DFT results

With HSE06, we obtain for WRu3IrSi5 (P4mm) a calculated band gap of 0.00 eV.

With MACE-MPA-0 (machine-learned potential), we obtain for VRh2 (I4/mmm) a bulk modulus of 214 GPa.

Calculations on Zr2SnS6 (P-3m1) (-2.4% biaxial strain in the (0001) plane) with HSE06+D3 yield a calculated band gap of 1.54 eV.

Calculations on W4C3 (R-3m) with PBEsol yield a bulk modulus of 347 GPa.

With HSE06, we obtain for TiWPt2Al4 (Pmm2) (-3% biaxial strain in the (001) plane, other dimensions held) a calculated band gap of 0.00 eV.

With SOGGA, we obtain for Sr4Cd5La (P4/mmm) a calculated band gap of 0.00 eV.

With WC, we obtain for Ba3SnO4 (Amm2) a calculated band gap of 1.48 eV.

With PBEsol, we obtain for Sc4Zr2Al2SiC (I4/mmm) (uniaxially strained by -2.4% along [100]) a volume of 20.3 Å³ per atom.

With PBEsol, we obtain for Ba2CoPtN (P4/mmm) (remark: not the ground state; doubtful) a density of states within about 0.2 eV of the Fermi level of 0.441 states/eV per atom, a shear modulus (Hill average) of 31.76 GPa, a Young's modulus (Hill average) of 83.74 GPa, an elastic constant C11 of 124.5 GPa, an elastic constant C12 of 38.78 GPa and an elastic constant C13 of 31.55 GPa.

Calculations on AlSiSb (P3m1) (+3% equibiaxial strain in (11-20)) with PBEsol yield an energy relative to the unstrained cell of 17.64 meV/atom and a mean in-plane stress, positive in tension of 3.508 GPa.

Calculations on Fe4Ir2GaSn (P-4m2) with vdW-DF-cx (remark: doubtful: it includes the strain energy of another functional's geometry) yield an energy of formation of -0.05 eV per atom.

With HSE06, we obtain for zinc-blende BeSe (F-43m) a calculated band gap of 3.49 eV. As measured, BeSe (F-43m) has a band gap of 4.2 eV.

With PBEsol, we obtain for SrCoAlO6 (P-31c) a calculated band gap of 0.00 eV.

With MACE-MPA-0 (machine-learned potential), we obtain for Y3As2Bi (P-3m1) (P-3m1 order with 17% unlike pairs) an energy of formation of -1.32 eV per atom.

With HSEsol, we obtain for TaO2 (I41/a) (+1.5% shear deformation between [110] and [001]) a mean electron mass of 1.11 electron masses.

With HSE06, we obtain for SnCdTe2 (P-4m2) a calculated smallest direct gap of 1.080 eV.

With DD-r²SCANH, we obtain for YbI2 (Pnma) (remark: 4f levels left out) a calculated smallest direct gap of 5.069 eV.

With HSE06, we obtain for Ba2CdO3 (I4/mmm) (lattice fixed to that of Sr2CdO3) a mean electron mass of 0.58 electron masses.

With r²SCAN+SOC, we obtain for SrPdZnAsSb (P4/nmm) a density of states within about 0.2 eV of the Fermi level of 0.489 states/eV per atom.

With MACE-MPA-0 (machine-learned potential), we obtain for HfMo2CrN4 (P3m1) an elastic constant C44 of 138.9 GPa, a Poisson's ratio (Hill average) of 0.306, a longitudinal speed of sound in a polycrystal of 7.047 km/s, a transverse speed of sound in a polycrystal of 3.726 km/s and an elastic Debye temperature of 571.9 K.

Calculations on PbCdSn2Te4 (Imma) with PET-OMat-S (machine-learned potential) (remark: without LO-TO splitting) yield a top optical phonon of 110 cm⁻¹.

Calculations on Ga4Sb3As7 (R3) with revTPSS (remark: doubtful: the gap is so narrow that the bands may be crossed or inverted) yield a calculated smallest direct gap of 0.211 eV.

Calculations on CsH3Cu2S2O10 (C2/m) with r2SCAN yield a volume of 12.5 Å³ per atom.

With r²SCAN+rVV10, we obtain for ZrSn3S7Te (P3m1) (uniaxially strained by -1.6% along [1-100]) a lattice constant a of 3.672 Å, a lattice constant c of 24.41 Å, a density of 4.609 g/cm³, a mean distance to the nearest neighbour of 2.591 Å, a shortest distance from Sn to its first shell of neighbours of 2.561 Å and a longest distance from Sn to its first shell of neighbours of 2.597 Å.

Calculations on C14H14N4O4 (P-1) (under 2 GPa) with PET-MAD-S 1.6+D3(BJ) (machine-learned potential) (remark: without LO-TO splitting) yield a top optical phonon of 3240 cm⁻¹.

Calculations on CaAuIn (Pnma) (at 1 GPa) with r2SCAN yield a longest distance from In to its first shell of neighbours of 2.879 Å and a change in volume of -1.498 %.

With DD-PBE0, we obtain for SiN2 (Pa-3) (+2.4% biaxial strain in the (001) plane) a calculated smallest direct gap of 7.230 eV.

With PBEsol, we obtain for La6Bi3PSe2 (C2/m) a volume of 31.0 Å³ per atom.

Calculations on Te2SbAsCl2 (Cm) with PBEsol+D3(BJ) yield a mean electron mass of 0.24 electron masses.

Calculations on InGa2AlSb4 (P-42m) with SOGGA11 yield a volume of 30.7 Å³ per atom.

Calculations on InGaSSe (P3m1) with HSE06+D3(BJ) yield a calculated band gap of 1.19 eV.

Calculations on SiNH6F (R3m) (under 1 GPa) with HSE06+D3 yield a calculated band gap of 6.59 eV.